First-principles data

[PBEsol on r²SCAN+rVV10 geometries] substrate-free alpha-Al2O3 film (R-3c corundum) with (11-20) orientation and 6 layers of cations, indexed on a 4.8 × 4.8 × 13.0 Å cell, with 5 H2O taken up on each face per 36 Å² cell (remark: not checked against measurements): energy relative to the bulk α (corundum, R-3c) phase and free H2O at 0 K = -157.0 meV per cation